DFT results

* Al2MgSiN4 (P21): r2SCAN, for one domain at 0 K magnitude of the longitudinal piezoelectric coefficient d33 along c 5.6 pC/N